Calculated properties

NbTaS₂Se₂ in C2/m, no. 12
functional: HSE06+D3(BJ)
N(E) within ~0.2 eV of EF: 0.365 states/eV per atom